Calculated properties

At the r2SCAN level, Ti4AlC2Te (P-6m2, #187) (on the lattice of Ti4AlC2Se) shows a density of states within about 0.2 eV of the Fermi level of 0.277 states/eV per atom.
At the HSE06+D3 level, C16H24Cl2N2O4 (P-1, #2) (-2% biaxial strain in the (001) plane) shows a calculated band gap of 2.6 eV.
At the rev-vdW-DF2 level, Ta5S8 (C2/m, #12) (+2.4% biaxial strain in the (100) plane, other dimensions held) shows a density of states within about 0.4 eV of the Fermi level of 0.406 states/eV per atom, an energy relative to the unstrained cell of 15.99 meV/atom and a mean in-plane stress, positive in tension of 5.781 GPa.
At the PET-OMat-S (machine-learned potential) level, Hf2Rh6C (Fm-3m, #225) shows a bulk modulus of 226 GPa.
According to rev-vdW-DF2, SiSb4Se7 (P-3m1, #164) has a volume of 26 Å³ per atom.
According to r2SCAN-L, YAgO2 (P63/mmc, #194) has a volume of 17 Å³ per atom.
At the r2SCAN level, FeMo (Pm-3m, #221) (remark: without LO-TO splitting) shows a highest zone-center phonon frequency of 200 cm⁻¹.
According to HSE06, Mg2HgZn2Te5 (I-4m2, #119) has a formation energy of -0.7 eV per atom.
According to r2SCAN, Cr3AlN2 (P63/mmc, #194) (on the lattice of Ti3AlN2) has a mean distance to the nearest neighbour of 2.187 Å and a mean distance from the Cr site to its first shell of neighbours of 2.090 Å.
According to PET-OMAD-S (machine-learned potential), Mg2Sc2Pd3Pt9 (Fmm2, #42) has a volume of 15 Å³ per atom.
At the PBEsol+DMFT level, CaCdCu4O6 (P21/m, #11) shows a calculated band gap of 2.1 eV.
According to r2SCAN+D3(BJ), PtN2O2 (R-3m, #166) (-2.4% uniaxial strain along [1-100]) has a median energy of the optical transitions of 5.622 eV, an energy relative to the unstrained cell of 5.075 meV/atom and a uniaxial stress, positive in tension of -4.518 GPa.
At the PET-MAD-S 1.6 (machine-learned potential) level, CsHgInF6 (P312, #149) shows a formation energy of -2.5 eV per atom.
At the MS-PBEl level, Sc2Te2Se (Immm, #71) shows a density of states within about 0.2 eV of the Fermi level of 0.024 states/eV per atom.
At the r2SCAN+rVV10 level, Mn3TeO6 (trimanganese tellurate) (R-3, #148) shows a largest spin moment on one atom of 4.534 μB and a median energy of the optical transitions of 8.288 eV.
According to TPSS, Mg4Sn3GeN8 (P1, #1) has a hole mass (harmonic mean over directions) of 0.452 m_e.
When PdSe2 (distorted pyrite-type orthorhombic, Pbca) is measured, the density is 6.77 g/cm³. At the r2SCAN level, PdSe2 (palladium diselenide) (Pa-3, #205) shows a lattice constant a of 6.236 Å, a density of 7.240 g/cm³, a mean distance to the nearest neighbour of 2.468 Å, a shortest distance from Pd to its first shell of neighbours of 2.616 Å and a longest distance from Pd to its first shell of neighbours of 2.616 Å.
According to r2SCAN+rVV10, Ge2Si3C7 (Amm2, #38) (at 1 GPa) has a lattice constant a of 6.573 Å, a lattice constant b of 2.917 Å, a lattice constant c of 16.48 Å, a density of 3.296 g/cm³, a mean distance to the nearest neighbour of 1.618 Å and a shortest distance from Ge to its first shell of neighbours of 1.780 Å.
At the PBEsol level, W2CoPt (Pmmm, #47) (on the lattice of W2IrPt) shows a bulk modulus of 229 GPa.
At the rSCAN level, Fr3KBr4 (Cmmm, #65) (-1.5% uniaxial strain along [010]) shows a calculated band gap of 4.3 eV.
At the LDA level, TaIrCu4 (F-43m) shows a lowest optical phonon at the zone centre (negative if imaginary) of 110.9 cm⁻¹.
According to PBEsol, Ta5VCoSb (Pmm2, #25) has a density of states within about 0.2 eV of the Fermi level of 1.212 states/eV per atom, a spin polarisation near the Fermi level of 21.42 %, a shear modulus (Hill average) of 81.38 GPa, a Young's modulus (Hill average) of 215.5 GPa, a largest spin moment on one atom of 0.687 μB and a Poisson's ratio (Hill average) of 0.324.
At the PET-OMat-S (machine-learned potential) level, TaFeN4 (P21212, #18) shows a lowest optical phonon at the zone centre (negative if imaginary) of -182.5 cm⁻¹.
According to r2SCAN+D3(BJ), Ca2MnO3Br (P4/nmm, #129) (remark: not the ground state) has a density of 4.102 g/cm³, a mean distance to the nearest neighbour of 2.185 Å, a lattice constant a of 3.762 Å, a lattice constant c of 15.05 Å and a mean distance from the Mn site to its 5 nearest neighbours of 1.916 Å.